low-density non-crystalline InGaZnO4 (mass density 5.24 g/cm³), Ga atom (bonded to 4 O at 1.77 to 1.90 Å), non-defective cell, melt-quench realization 2
functional: r²SCAN
remark: such values missed their lab check; a learned potential made the glass
⁷¹Ga quadrupole coupling constant (C_Q): -24.1 MHz
quadrupole asymmetry parameter η: 0.39